Calculated properties

Task: estimate the TASK on r2SCAN geometries result for rutile GeO₂ (P42/mnm) with Mo at 6.25% of the Ge positions and a dopant density of 2.2 × 10²¹ /cm³ (neutral dopants on a regular lattice, r2SCAN cell of the dopant-free crystal, SOC off) (remark: not checked against measurements).
Answer: computed average energy of the third-lowest majority-spin impurity band within the band gap, referenced to the valence band maximum 2.88 eV, computed bottom of the third-lowest majority-spin impurity band in the gap (above the valence band edge) 2.83 eV, computed top of the third-lowest majority-spin impurity band in the gap (above the valence band edge) 2.91 eV, f_occ of the third-lowest majority-spin impurity band in the gap 0.0 %, share on Mo of the third-lowest majority-spin impurity band in the gap 76 % and share on Mo's neighbors of the third-lowest majority-spin impurity band in the gap 20 %